Simulation summary

Compound & Space group & Method & (ρλ)_max (worst transport axis) [×10⁻¹⁶ Ω m²] & Degree of transport spin polarisation [%] \\
\hline
La3ScGe2 & Immm & r²SCAN & 44.5 & 27 \\